Relaxed structures from a DFT study of the etch step *InF4 + HF(g) → *InF4-F + H (on 1 F) (HF splitting its H-F bond) on fluorinated bixbyite In2O3(111), with 10.1 F per nm²

They can include metastable forms, forms that only their symmetry keeps from distorting, and reference structures, such as a clean host or a free molecule. Many lattices were held, and may come from another functional. Learned potentials proposed many of the starting structures, and made any amorphous part.

A slab (19 F, 1 H, 48 In and 63 O atoms), relaxed in r2SCAN+rVV10 with the first 40 atoms held:
131
Lattice="14.3236 0 0 -7.1618 12.4046 0 0 0 22.5" pbc="T T F"
O -0.072 6.263 6
O 1.769 9.211 6
O -1.705 9.331 6
O 3.417 6.011 6.369
O -3.668 6.436 6.37
O 0.243 12.359 6.369
O 10.505 0.03 6.508
O 8.788 2.981 6.468
O 1.933 3.287 6.508
O 5.347 3.3 6.468
O 7.343 6.12 6.468
O 9.039 9.083 6.508
In -0.003 8.268 6.784
In 6.966 1.944 6.857
In 9.152 5.06 6.857
In 5.36 5.396 6.857
In -1.804 5.543 6.966
In 3.259 8.071 6.965
In -1.463 11.191 6.966
In 10.611 2.016 7.104
In 3.6 2.203 7.105
In 1.517 5.307 7.093
In 7.267 8.181 7.105
In -3.327 8.433 7.094
In 1.802 11.065 7.093
In 0.326 2.225 7.333
In -5.4 11.005 7.333
In 5.066 11.575 7.333
O 1.904 0.682 7.372
O 12.775 1.308 7.37
O 6.798 10.41 7.373
O 5.116 0.781 7.595
O 11.085 4.04 7.595
O 5.277 7.579 7.595
O -0.346 4.232 7.854
O 3.665 9.989 7.854
O -3.326 10.585 7.854
O 1.596 7.308 8.069
O -1.633 7.364 8.07
O 0.03 10.133 8.069
O 7.244 2.206 8.918
O 5.44 5.046 8.945
O 8.798 5.162 8.93
O 10.557 1.813 9.213
O 3.435 2.371 9.221
O 7.463 8.164 9.241
O 1.988 11.608 9.35
O 1.907 4.906 9.364
O -3.93 8.325 9.414
O 0.305 1.996 9.511
O -5.592 11.141 9.513
O 5.319 11.67 9.478
In 5.357 1.272 9.744
In 12.577 1.344 9.795
In 10.512 4.039 9.768
In 5.613 7.073 9.824
In 6.875 10.183 9.844
In 2.045 0.848 9.879
In 7.168 4.077 9.962
In 0.005 4.186 9.993
In -3.559 10.324 10.042
In 3.564 10.317 9.986
In 8.738 1.153 10.095
In 3.775 4.287 10.14
In 1.773 6.981 10.125
In -2.069 7.393 10.135
In 0.259 10.479 10.147
In 8.93 6.949 10.177
O 5.185 9.031 10.537
O -1.947 3.399 10.568
O -0.28 6.326 10.601
O -1.593 9.48 10.599
O -3.255 12.359 10.562
O 6.861 0.113 10.667
O 1.833 9.037 10.726
O 10.789 5.918 10.785
O 3.802 6.451 10.769
O 5.486 3.077 10.908
O 8.918 3.229 10.957
O 7.098 5.888 11.008
O 12.74 0.93 11.905
O 1.746 0.895 12.005
O 7.188 10.433 11.963
O 0.161 4.035 12.144
O 3.731 10.76 12.073
O 9.125 0.826 12.155
O 3.293 4.109 12.221
O 8.826 7.573 12.225
F 1.697 6.448 12.334
O -3.694 10.284 12.369
O -2.03 7.452 12.52
O 0.201 10.564 12.474
F 5.778 7.336 12.635
In -1.594 2.952 12.709
In 0.049 0.003 12.839
In -0.369 6.154 12.804
In -1.645 9.465 12.798
In 5.334 9.454 12.776
In -3.715 12.399 12.824
In 7.225 0.197 12.882
In 2.006 9.544 12.93
In 4.963 3.02 12.965
In 3.766 6.338 12.968
In 10.525 6.463 12.996
In 10.911 0.166 13.119
O 5.292 0.968 13.084
In 9.157 2.9 13.088
F 7.061 3.504 13.063
In 7.402 5.923 13.115
In 8.788 9.395 13.246
F -2.168 4.95 13.387
O 9.259 4.94 13.439
F 0.277 8.175 13.53
O 3.59 8.363 13.484
In 1.684 3.677 13.554
O 11.053 2.199 13.678
F 5.347 5.061 13.684
F 0.084 2.054 13.959
F -5.648 11.429 14.05
F 5.524 11.634 14.014
F 3.135 2.269 14.148
F 6.911 9.203 14.208
F 2.331 11.299 14.222
F -4.059 8.235 14.319
F 7.985 1.521 14.358
F 0.286 5.073 14.487
F 2.84 5.221 14.527
F -1.562 10.498 14.591
F 7.442 6.636 14.943
H -2.54 11.284 14.924
F -3.339 11.921 14.962

A slab (19 F, 1 H, 48 In and 63 O atoms), relaxed in r2SCAN+rVV10 with the first 40 atoms held:
131
Lattice="14.3236 0 0 -7.1618 12.4046 0 0 0 22.5" pbc="T T F"
O -0.072 6.263 6
O 1.769 9.211 6
O -1.705 9.331 6
O 3.417 6.011 6.369
O -3.668 6.436 6.37
O 0.243 12.359 6.369
O 10.505 0.03 6.508
O 8.788 2.981 6.468
O 1.933 3.287 6.508
O 5.347 3.3 6.468
O 7.343 6.12 6.468
O 9.039 9.083 6.508
In -0.003 8.268 6.784
In 6.966 1.944 6.857
In 9.152 5.06 6.857
In 5.36 5.396 6.857
In -1.804 5.543 6.966
In 3.259 8.071 6.965
In -1.463 11.191 6.966
In 10.611 2.016 7.104
In 3.6 2.203 7.105
In 1.517 5.307 7.093
In 7.267 8.181 7.105
In -3.327 8.433 7.094
In 1.802 11.065 7.093
In 0.326 2.225 7.333
In -5.4 11.005 7.333
In 5.066 11.575 7.333
O 1.904 0.682 7.372
O 12.775 1.308 7.37
O 6.798 10.41 7.373
O 5.116 0.781 7.595
O 11.085 4.04 7.595
O 5.277 7.579 7.595
O -0.346 4.232 7.854
O 3.665 9.989 7.854
O -3.326 10.585 7.854
O 1.596 7.308 8.069
O -1.633 7.364 8.07
O 0.03 10.133 8.069
O 7.242 2.194 8.924
O 5.423 5.051 8.939
O 8.794 5.147 8.927
O 10.563 1.809 9.223
O 3.431 2.362 9.231
O 7.461 8.167 9.243
O 1.903 4.913 9.367
O -3.938 8.294 9.376
O 1.98 11.618 9.352
O 0.326 1.995 9.529
O -5.605 11.156 9.511
O 5.315 11.677 9.478
In 5.35 1.275 9.751
In 12.593 1.343 9.809
In 10.514 4.024 9.772
In 5.607 7.076 9.82
In 6.869 10.188 9.84
In 2.062 0.844 9.94
In 7.159 4.073 9.948
In 0.006 4.191 9.998
In -3.588 10.295 10.014
In 3.559 10.326 9.98
In 8.739 1.153 10.12
In 3.762 4.288 10.141
In 1.761 6.996 10.122
In -2.08 7.385 10.124
In 0.256 10.489 10.147
In 8.923 6.933 10.161
O 5.173 9.036 10.527
O -1.937 3.395 10.577
O -0.285 6.335 10.594
O -1.585 9.475 10.576
O -3.224 12.32 10.558
O 6.849 0.117 10.69
O 1.831 9.053 10.73
O 10.787 5.905 10.779
O 3.792 6.454 10.771
O 5.474 3.104 10.897
O 8.911 3.226 10.961
O 7.076 5.88 10.993
O 12.814 0.94 11.927
O 7.175 10.434 11.959
O 1.857 0.85 12.096
O 3.737 10.797 12.058
O 9.096 0.821 12.194
O 0.161 4.083 12.163
O 3.251 4.103 12.236
O 8.807 7.515 12.213
O -3.806 10.152 12.225
F 1.679 6.514 12.334
O -2.052 7.453 12.5
O 0.205 10.579 12.502
F 5.784 7.364 12.614
In -1.563 2.955 12.72
In -0.385 6.186 12.798
In -1.66 9.459 12.75
In 5.332 9.488 12.767
In -3.595 12.204 12.825
In 7.142 0.217 12.897
In 3.768 6.415 12.947
In 2.01 9.592 12.933
In -7.039 12.394 12.866
In 4.957 3.097 12.958
In 10.518 6.436 12.992
In 10.928 0.181 13.124
O 5.231 1.078 13.068
In 9.147 2.886 13.093
F 7.051 3.556 13.061
In 7.399 5.91 13.097
In 8.748 9.324 13.228
F -2.169 4.953 13.389
O 9.255 4.919 13.451
O 3.593 8.422 13.486
In 1.671 3.807 13.608
F 0.217 8.211 13.561
O 11.066 2.207 13.666
F 5.321 5.116 13.687
F 0.176 2.122 13.982
F -2.016 11.029 14.024
F 5.563 11.669 14.02
F -5.594 11.303 14.061
F 6.877 9.207 14.214
F -4.062 8.2 14.303
F 2.398 11.301 14.258
F 7.925 1.544 14.362
F 0.244 5.144 14.523
F 2.789 5.42 14.511
F 3.255 2.729 14.551
F 7.466 6.669 14.909
F 3.304 0.417 15.015
H 3.289 1.396 14.975

A slab (19 F, 1 H, 48 In and 63 O atoms), relaxed in r2SCAN+rVV10 with the first 40 atoms held:
131
Lattice="14.3236 0 0 -7.1618 12.4046 0 0 0 22.5" pbc="T T F"
O -0.072 6.263 6
O 1.769 9.211 6
O -1.705 9.331 6
O 3.417 6.011 6.369
O -3.668 6.436 6.37
O 0.243 12.359 6.369
O 10.505 0.03 6.508
O 8.788 2.981 6.468
O 1.933 3.287 6.508
O 5.347 3.3 6.468
O 7.343 6.12 6.468
O 9.039 9.083 6.508
In -0.003 8.268 6.784
In 6.966 1.944 6.857
In 9.152 5.06 6.857
In 5.36 5.396 6.857
In -1.804 5.543 6.966
In 3.259 8.071 6.965
In -1.463 11.191 6.966
In 10.611 2.016 7.104
In 3.6 2.203 7.105
In 1.517 5.307 7.093
In 7.267 8.181 7.105
In -3.327 8.433 7.094
In 1.802 11.065 7.093
In 0.326 2.225 7.333
In -5.4 11.005 7.333
In 5.066 11.575 7.333
O 1.904 0.682 7.372
O 12.775 1.308 7.37
O 6.798 10.41 7.373
O 5.116 0.781 7.595
O 11.085 4.04 7.595
O 5.277 7.579 7.595
O -0.346 4.232 7.854
O 3.665 9.989 7.854
O -3.326 10.585 7.854
O 1.596 7.308 8.069
O -1.633 7.364 8.07
O 0.03 10.133 8.069
O 7.243 2.194 8.923
O 5.421 5.052 8.94
O 8.794 5.147 8.927
O 10.562 1.809 9.223
O 3.431 2.36 9.23
O 7.461 8.166 9.243
O 1.902 4.914 9.366
O -3.938 8.294 9.379
O 1.981 11.618 9.352
O 0.325 1.995 9.53
O -5.605 11.157 9.511
O 5.315 11.678 9.478
In 5.351 1.274 9.751
In 12.592 1.344 9.808
In 10.512 4.024 9.771
In 5.607 7.077 9.822
In 6.868 10.189 9.84
In 2.063 0.845 9.941
In 7.159 4.073 9.948
In 0.006 4.19 9.998
In -3.585 10.296 10.012
In 3.56 10.326 9.98
In 8.739 1.154 10.121
In 3.761 4.286 10.141
In 1.761 6.996 10.122
In -2.08 7.385 10.124
In 0.258 10.489 10.146
In 8.922 6.932 10.164
O 5.174 9.039 10.528
O -1.939 3.395 10.574
O -0.286 6.335 10.594
O -1.582 9.474 10.577
O -3.224 12.32 10.559
O 6.85 0.116 10.689
O 1.833 9.052 10.732
O 10.786 5.905 10.781
O 3.792 6.452 10.774
O 5.476 3.102 10.895
O 8.911 3.227 10.963
O 7.077 5.879 10.995
O 12.811 0.941 11.929
O 7.177 10.439 11.96
O 1.86 0.853 12.096
O 3.738 10.8 12.057
O 9.095 0.823 12.195
O 0.154 4.083 12.162
O 3.239 4.082 12.224
O 8.803 7.512 12.219
O -3.801 10.152 12.223
F 1.68 6.51 12.333
O -2.052 7.454 12.502
O 0.209 10.581 12.503
F 5.786 7.373 12.609
In -1.57 2.957 12.718
In -1.653 9.459 12.75
In -0.386 6.185 12.798
In 5.338 9.495 12.773
In -3.596 12.203 12.828
In 7.141 0.219 12.898
In 3.769 6.426 12.947
In 2.013 9.596 12.933
In -7.038 12.402 12.865
In 4.949 3.091 12.952
In 10.518 6.436 12.993
In 10.927 0.182 13.124
O 5.231 1.074 13.066
In 9.141 2.889 13.096
F 7.046 3.552 13.063
In 7.394 5.91 13.102
In 8.756 9.332 13.217
F -2.171 4.954 13.393
O 9.252 4.922 13.455
O 3.597 8.43 13.491
In 1.67 3.803 13.603
F 0.219 8.209 13.557
O 11.063 2.208 13.666
F 5.307 5.114 13.657
F 0.175 2.117 13.981
F -2.013 11.025 14.026
F 5.565 11.654 14.015
F -5.589 11.31 14.057
F 6.896 9.189 14.211
F -4.071 8.199 14.307
F 2.404 11.303 14.262
F 7.926 1.539 14.366
F 3.256 2.724 14.548
F 0.249 5.144 14.521
F 2.791 5.417 14.5
F 7.386 6.6 14.94
F 3.316 0.414 15.017
H 3.299 1.393 14.977

A slab (19 F, 1 H, 48 In and 63 O atoms), relaxed in r2SCAN+rVV10 with the first 40 atoms held:
131
Lattice="14.3236 0 0 -7.1618 12.4046 0 0 0 22.5" pbc="T T F"
O -0.072 6.263 6
O 1.769 9.211 6
O -1.705 9.331 6
O 3.417 6.011 6.369
O -3.668 6.436 6.37
O 0.243 12.359 6.369
O 10.505 0.03 6.508
O 8.788 2.981 6.468
O 1.933 3.287 6.508
O 5.347 3.3 6.468
O 7.343 6.12 6.468
O 9.039 9.083 6.508
In -0.003 8.268 6.784
In 6.966 1.944 6.857
In 9.152 5.06 6.857
In 5.36 5.396 6.857
In -1.804 5.543 6.966
In 3.259 8.071 6.965
In -1.463 11.191 6.966
In 10.611 2.016 7.104
In 3.6 2.203 7.105
In 1.517 5.307 7.093
In 7.267 8.181 7.105
In -3.327 8.433 7.094
In 1.802 11.065 7.093
In 0.326 2.225 7.333
In -5.4 11.005 7.333
In 5.066 11.575 7.333
O 1.904 0.682 7.372
O 12.775 1.308 7.37
O 6.798 10.41 7.373
O 5.116 0.781 7.595
O 11.085 4.04 7.595
O 5.277 7.579 7.595
O -0.346 4.232 7.854
O 3.665 9.989 7.854
O -3.326 10.585 7.854
O 1.596 7.308 8.069
O -1.633 7.364 8.07
O 0.03 10.133 8.069
O 7.242 2.198 8.929
O 8.797 5.147 8.923
O 5.421 5.051 8.951
O 10.549 1.807 9.222
O 3.447 2.373 9.237
O 7.455 8.186 9.239
O -3.92 8.281 9.323
O 1.934 4.904 9.392
O 1.959 11.605 9.367
O 0.316 2.001 9.516
O -5.625 11.158 9.5
O 5.303 11.671 9.477
In 5.35 1.277 9.754
In 12.583 1.339 9.802
In 10.523 4.027 9.763
In 5.609 7.089 9.816
In 2.048 0.85 9.904
In 6.861 10.194 9.87
In 7.165 4.092 9.953
In 0.02 4.186 10.001
In -3.622 10.28 9.993
In 3.542 10.326 9.985
In 8.726 1.15 10.121
In 1.787 6.981 10.131
In 8.946 6.951 10.11
In -2.049 7.388 10.123
In 3.784 4.27 10.204
In 0.22 10.465 10.159
O 5.156 9.044 10.541
O -3.248 12.324 10.517
O -1.932 3.397 10.563
O -0.255 6.32 10.592
O -1.629 9.482 10.584
O 6.835 0.096 10.691
O 10.811 5.906 10.762
O 3.833 6.433 10.827
O 1.801 9.039 10.756
O 5.52 3.095 10.927
O 8.921 3.248 10.964
O 7.09 5.925 10.981
O 12.753 0.923 11.902
O 1.794 0.885 12.049
O 7.164 10.453 11.997
O 8.922 7.585 12.121
O 3.676 10.801 12.067
O 9.043 0.836 12.197
O 0.17 4.044 12.167
O -3.903 10.164 12.16
O 3.333 4.011 12.329
F 1.736 6.381 12.323
O -1.976 7.445 12.471
O 0.08 10.529 12.579
In -1.594 2.944 12.699
F 5.897 7.504 12.683
In -3.668 12.224 12.724
In -0.335 6.171 12.805
In -1.853 9.478 12.781
In 5.296 9.564 12.797
In 0.09 0.01 12.892
In 7.102 0.186 12.895
In 5.088 3.098 13.014
F 7.105 3.682 13.039
In 3.797 6.426 12.997
In 10.567 6.466 12.952
In 1.946 9.566 12.957
In 10.875 0.203 13.105
O 5.168 1.035 13.054
In 9.13 2.932 13.084
In 7.479 6.05 13.059
In 8.701 9.277 13.343
F -2.154 4.956 13.377
O 9.256 4.995 13.501
O 3.586 8.43 13.492
In 1.667 3.738 13.607
F 0.353 8.115 13.594
O 11.018 2.233 13.652
F 5.472 5.293 13.678
F -0.001 2.023 13.958
F 5.488 11.748 14.035
F -2.251 11.044 14.073
F -5.442 11.407 14.053
F -3.78 8.376 14.178
F 2.311 11.316 14.237
F 7.817 1.61 14.31
F 6.803 9.519 14.321
F 0.291 5.117 14.523
F 2.884 5.314 14.533
F 8.062 7.368 14.544
F 2.662 2.33 14.746
H 3.856 2.721 15.183
F 4.822 3.047 15.19

A slab (19 F, 1 H, 48 In and 63 O atoms), relaxed in r2SCAN+rVV10 with the first 40 atoms held:
131
Lattice="14.3236 0 0 -7.1618 12.4046 0 0 0 22.5" pbc="T T F"
O -0.072 6.263 6
O 1.769 9.211 6
O -1.705 9.331 6
O 3.417 6.011 6.369
O -3.668 6.436 6.37
O 0.243 12.359 6.369
O 10.505 0.03 6.508
O 8.788 2.981 6.468
O 1.933 3.287 6.508
O 5.347 3.3 6.468
O 7.343 6.12 6.468
O 9.039 9.083 6.508
In -0.003 8.268 6.784
In 6.966 1.944 6.857
In 9.152 5.06 6.857
In 5.36 5.396 6.857
In -1.804 5.543 6.966
In 3.259 8.071 6.965
In -1.463 11.191 6.966
In 10.611 2.016 7.104
In 3.6 2.203 7.105
In 1.517 5.307 7.093
In 7.267 8.181 7.105
In -3.327 8.433 7.094
In 1.802 11.065 7.093
In 0.326 2.225 7.333
In -5.4 11.005 7.333
In 5.066 11.575 7.333
O 1.904 0.682 7.372
O 12.775 1.308 7.37
O 6.798 10.41 7.373
O 5.116 0.781 7.595
O 11.085 4.04 7.595
O 5.277 7.579 7.595
O -0.346 4.232 7.854
O 3.665 9.989 7.854
O -3.326 10.585 7.854
O 1.596 7.308 8.069
O -1.633 7.364 8.07
O 0.03 10.133 8.069
O 7.251 2.208 8.917
O 5.421 5.051 8.943
O 8.792 5.149 8.929
O 10.572 1.826 9.225
O 3.438 2.37 9.222
O 7.456 8.163 9.245
O 1.989 11.623 9.343
O 1.891 4.904 9.388
O -3.943 8.283 9.362
O 0.32 2.01 9.535
O -5.612 11.159 9.505
O 5.317 11.67 9.475
In 5.361 1.283 9.743
In 12.59 1.342 9.805
In 10.521 4.032 9.775
In 5.6 7.072 9.833
In 6.867 10.181 9.838
In 2.062 0.851 9.898
In 7.162 4.078 9.956
In 0.006 4.191 10.033
In -3.587 10.285 9.991
In 3.559 10.321 9.982
In 8.745 1.16 10.108
In 3.768 4.284 10.148
In 1.754 6.995 10.122
In -2.085 7.383 10.128
In 0.252 10.495 10.143
In 8.917 6.933 10.172
O 5.181 9.033 10.546
O -3.229 12.326 10.521
O -1.916 3.403 10.605
O -0.299 6.304 10.606
O -1.587 9.476 10.566
O 6.861 0.125 10.663
O 1.821 9.058 10.717
O 10.78 5.903 10.781
O 3.783 6.444 10.783
O 5.488 3.09 10.907
O 8.916 3.232 10.966
O 7.069 5.883 11.005
O 12.763 0.916 11.9
O 1.84 0.914 12.048
O 7.197 10.428 11.965
O 3.721 10.768 12.06
O 9.108 0.83 12.176
O 3.246 4.055 12.213
O 8.799 7.52 12.225
O -3.821 10.162 12.164
O 0.148 4.112 12.348
F 1.645 6.599 12.314
O -2.074 7.471 12.477
O 0.178 10.6 12.495
In -1.597 2.929 12.744
F 5.756 7.342 12.653
In -3.604 12.238 12.737
In -0.395 6.22 12.817
In -1.683 9.482 12.75
In 5.323 9.464 12.792
In -7.05 12.376 12.823
In 7.177 0.223 12.879
In 1.988 9.575 12.923
O 5.257 1.015 13.041
In 4.949 3.045 12.97
In 3.701 6.362 12.967
In 10.514 6.442 12.999
In 10.919 0.163 13.111
In 9.143 2.899 13.098
F 7.031 3.572 13.08
In 7.376 5.914 13.115
In 8.784 9.355 13.211
F -2.19 4.941 13.381
O 9.241 4.931 13.459
F 0.194 8.296 13.504
O 3.57 8.391 13.489
In 1.726 3.461 13.576
O 11.043 2.185 13.688
F 5.248 5.083 13.724
F 0.054 1.852 13.913
F -5.408 11.43 14.018
F 5.546 11.596 13.977
F -2.176 11.007 14.052
F 6.933 9.242 14.217
F 2.364 11.299 14.239
F 3.281 2.317 14.316
F -4.047 8.239 14.294
F 7.93 1.555 14.352
F 2.562 5.314 14.399
F -0.168 5.992 14.876
F 7.421 6.656 14.932
H 0.231 4.934 15.218
F 0.579 3.898 15.34

A slab (19 F, 1 H, 48 In and 63 O atoms), relaxed in r2SCAN+rVV10 with the first 40 atoms held:
131
Lattice="14.3236 0 0 -7.1618 12.4046 0 0 0 22.5" pbc="T T F"
O -0.072 6.263 6
O 1.769 9.211 6
O -1.705 9.331 6
O 3.417 6.011 6.369
O -3.668 6.436 6.37
O 0.243 12.359 6.369
O 10.505 0.03 6.508
O 8.788 2.981 6.468
O 1.933 3.287 6.508
O 5.347 3.3 6.468
O 7.343 6.12 6.468
O 9.039 9.083 6.508
In -0.003 8.268 6.784
In 6.966 1.944 6.857
In 9.152 5.06 6.857
In 5.36 5.396 6.857
In -1.804 5.543 6.966
In 3.259 8.071 6.965
In -1.463 11.191 6.966
In 10.611 2.016 7.104
In 3.6 2.203 7.105
In 1.517 5.307 7.093
In 7.267 8.181 7.105
In -3.327 8.433 7.094
In 1.802 11.065 7.093
In 0.326 2.225 7.333
In -5.4 11.005 7.333
In 5.066 11.575 7.333
O 1.904 0.682 7.372
O 12.775 1.308 7.37
O 6.798 10.41 7.373
O 5.116 0.781 7.595
O 11.085 4.04 7.595
O 5.277 7.579 7.595
O -0.346 4.232 7.854
O 3.665 9.989 7.854
O -3.326 10.585 7.854
O 1.596 7.308 8.069
O -1.633 7.364 8.07
O 0.03 10.133 8.069
O 7.237 2.203 8.926
O 5.426 5.049 8.944
O 8.791 5.15 8.93
O 10.56 1.812 9.22
O 3.432 2.376 9.228
O 7.461 8.169 9.245
O 1.905 4.912 9.374
O -3.935 8.285 9.367
O 1.985 11.613 9.353
O 0.315 1.995 9.516
O -5.607 11.148 9.5
O 5.315 11.672 9.478
In 5.357 1.283 9.748
In 12.586 1.342 9.804
In 10.511 4.03 9.77
In 5.61 7.081 9.818
In 2.057 0.843 9.887
In 6.872 10.191 9.852
In 7.154 4.078 9.961
In 0.016 4.178 10.008
In -3.584 10.288 9.994
In 3.563 10.323 9.989
In 8.739 1.153 10.112
In 1.767 6.996 10.125
In -2.074 7.384 10.127
In 0.252 10.486 10.148
In 3.761 4.299 10.163
In 8.922 6.937 10.17
O 5.189 9.042 10.547
O -3.224 12.327 10.52
O -1.937 3.4 10.572
O -0.28 6.32 10.599
O -1.585 9.474 10.578
O 6.858 0.113 10.68
O 1.823 9.056 10.739
O 10.786 5.907 10.783
O 3.797 6.473 10.762
O 5.455 3.099 10.915
O 8.909 3.226 10.961
O 7.076 5.885 11.007
O 12.786 0.928 11.912
O 1.826 0.859 12.016
O 7.195 10.451 11.982
O 3.735 10.774 12.073
O 9.108 0.818 12.18
O 0.181 4.036 12.182
O 8.812 7.531 12.225
O -3.816 10.171 12.172
O 3.262 4.198 12.28
F 1.693 6.546 12.344
O -2.042 7.459 12.496
O 0.174 10.568 12.537
In -1.581 2.948 12.708
F 5.789 7.363 12.65
In -3.608 12.258 12.743
In -0.369 6.184 12.788
In -1.7 9.477 12.764
In 5.339 9.48 12.791
In 0.122 0.013 12.861
In 7.177 0.21 12.894
In 1.996 9.558 12.944
In 4.928 3.059 12.974
In 3.769 6.372 12.959
In 10.524 6.445 12.988
In 10.928 0.172 13.118
O 5.262 1.026 13.056
In 9.145 2.89 13.092
F 7.043 3.524 13.06
In 7.4 5.912 13.113
In 8.783 9.37 13.212
F -2.162 4.954 13.379
O 9.256 4.926 13.451
O 3.595 8.392 13.496
F 0.224 8.21 13.58
O 11.057 2.202 13.666
In 1.669 3.677 13.652
F 5.342 5.093 13.719
F 0.098 2.022 13.972
F -5.408 11.442 14.043
F 5.572 11.659 14.016
F -2.176 11.015 14.061
F 3.189 2.306 14.154
F 6.936 9.265 14.232
F -4.018 8.255 14.279
F 2.384 11.29 14.25
F 7.955 1.531 14.368
F 0.291 5.197 14.483
F 2.851 5.358 14.611
F 7.472 6.688 14.92
H 2.193 4.5 15.943
F 1.755 3.659 15.999

A slab (19 F, 1 H, 48 In and 63 O atoms), relaxed in r2SCAN+rVV10 with the first 40 atoms held:
131
Lattice="14.3236 0 0 -7.1618 12.4046 0 0 0 22.5" pbc="T T F"
O -0.072 6.263 6
O 1.769 9.211 6
O -1.705 9.331 6
O 3.417 6.011 6.369
O -3.668 6.436 6.37
O 0.243 12.359 6.369
O 10.505 0.03 6.508
O 8.788 2.981 6.468
O 1.933 3.287 6.508
O 5.347 3.3 6.468
O 7.343 6.12 6.468
O 9.039 9.083 6.508
In -0.003 8.268 6.784
In 6.966 1.944 6.857
In 9.152 5.06 6.857
In 5.36 5.396 6.857
In -1.804 5.543 6.966
In 3.259 8.071 6.965
In -1.463 11.191 6.966
In 10.611 2.016 7.104
In 3.6 2.203 7.105
In 1.517 5.307 7.093
In 7.267 8.181 7.105
In -3.327 8.433 7.094
In 1.802 11.065 7.093
In 0.326 2.225 7.333
In -5.4 11.005 7.333
In 5.066 11.575 7.333
O 1.904 0.682 7.372
O 12.775 1.308 7.37
O 6.798 10.41 7.373
O 5.116 0.781 7.595
O 11.085 4.04 7.595
O 5.277 7.579 7.595
O -0.346 4.232 7.854
O 3.665 9.989 7.854
O -3.326 10.585 7.854
O 1.596 7.308 8.069
O -1.633 7.364 8.07
O 0.03 10.133 8.069
O 7.239 2.197 8.928
O 5.423 5.049 8.938
O 8.791 5.14 8.924
O 10.56 1.809 9.228
O 3.431 2.362 9.24
O 7.455 8.175 9.238
O -3.927 8.29 9.344
O 1.916 4.912 9.372
O 1.969 11.619 9.355
O 0.33 1.996 9.529
O -5.615 11.158 9.513
O 5.31 11.674 9.482
In 5.342 1.271 9.755
In 12.598 1.339 9.813
In 10.522 4.018 9.769
In 5.605 7.085 9.801
In 7.157 4.079 9.947
In 6.866 10.187 9.862
In 2.056 0.842 9.956
In 0.013 4.191 9.995
In -3.611 10.286 10.028
In 3.547 10.331 9.98
In 8.732 1.155 10.123
In 3.771 4.289 10.149
In 8.94 6.939 10.114
In 1.771 6.997 10.122
In -2.067 7.386 10.12
In 0.237 10.485 10.152
O 5.156 9.035 10.53
O -1.927 3.39 10.578
O -0.27 6.328 10.582
O -1.603 9.478 10.572
O -3.235 12.321 10.566
O 6.843 0.119 10.691
O 1.821 9.053 10.733
O 10.797 5.893 10.763
O 3.808 6.458 10.777
O 5.479 3.104 10.908
O 8.911 3.244 10.968
O 7.067 5.899 10.98
O 12.826 0.935 11.927
O 7.154 10.4 11.982
O 1.836 0.833 12.117
O 8.88 7.54 12.132
O 3.709 10.812 12.06
O 9.074 0.835 12.2
O 0.183 4.082 12.162
O -3.841 10.136 12.231
O 3.298 4.147 12.271
F 1.695 6.498 12.331
O -2.023 7.438 12.457
O 0.162 10.565 12.508
In -1.541 2.944 12.718
F 5.827 7.4 12.679
In -0.368 6.185 12.789
In -1.739 9.457 12.757
In 5.287 9.511 12.76
In -3.618 12.176 12.834
In 7.123 0.207 12.901
In 1.972 9.581 12.936
In -7.046 12.35 12.89
In 4.981 3.104 12.974
In 3.783 6.408 12.951
In 10.538 6.44 12.965
In 10.907 0.198 13.122
O 5.212 1.076 13.075
In 9.138 2.907 13.088
F 7.055 3.6 13.06
In 7.437 5.968 13.057
F -2.167 4.949 13.377
In 8.666 9.199 13.374
O 9.231 4.954 13.504
O 3.573 8.415 13.471
O 11.056 2.232 13.644
In 1.685 3.814 13.62
F 0.23 8.194 13.569
F 5.407 5.185 13.749
F 0.189 2.148 13.999
F -2.037 11.033 14.046
F -5.593 11.23 14.075
F 5.529 11.781 14.063
F -3.884 8.254 14.248
F 2.36 11.307 14.247
F 6.719 9.42 14.302
F 7.893 1.573 14.353
F 0.26 5.156 14.522
F 2.816 5.423 14.533
F 3.278 2.742 14.559
F 7.951 7.272 14.557
F 3.244 0.424 15.011
H 3.269 1.402 14.97
